HSE06+D3 gives C2H6Zn [P21/c] (at 4 GPa) (remark: doubtful) a hole eff. mass (directional harmonic avg.) of 1.578 m_0.